First-principles data

α-cristobalite SiO2(101) with 4.9 Si-H per nm², recoil ejection of O from the surface, kick along the outward normal to the O atom, which has 2 O-Si bonds to the surface and lies 1.34 Å below the highest atom, 1.63 nm² cell at 0 K by PBEsol on r2SCAN geometries (remark: not checked against measurements) -> unrelaxed binding energy of O (cost of removal as a neutral atom, all atoms fixed) 9.70 eV
Rh2 Si3 Y3 (space group No. 63), r2SCAN-optimized geometry with lattice parameters a < b < c by PBEsol + Boltzmann transport with a constant mean free path (remark: not checked against measurements) -> transverse Lorentz-force magnetoresistance Δρ/ρ (mean over three axes, B × MFP = 100 T nm) 2.0 %, transverse Lorentz-force magnetoresistance Δρ/ρ (mean over three axes, B × MFP = 1000 T nm) 47 %, three-axis-averaged longitudinal orbital magnetoresistance at Bλ = 100 T·nm 0.79 %, three-axis-averaged longitudinal orbital magnetoresistance at Bλ = 1000 T·nm 11 %